DFT results

| Formula | Case | Method | Remark | Result |
|---|---|---|---|---|
| bare C54-phase TiSi2(001) | ethanol adsorbed, lateral cell area: 1.57 nm² | r2SCAN+rVV10 | the slab has a lower form | minimum interatomic distance between O of the adsorbed molecule and Ti of the substrate surface 2.13 Å; Bader charge of the adsorbate -0.01 e |
| clean (100)-oriented TiN surface | RuO4 adsorbed on a full inhibitor layer of 1,2,4-triazole (bound by triazole → C2H2N3* + ½ H2; 5.6 per nm²), less one molecule per cell,, lateral cell area: 1.78 nm² | r2SCAN+rVV10 | - | minimum interatomic distance between O of the adsorbed molecule and Ti of the substrate surface 1.76 Å; height of the precursor Ru atom above the topmost heavy atom of the undisturbed layer -1.1 Å; Bader charge of the adsorbate -1.98 e |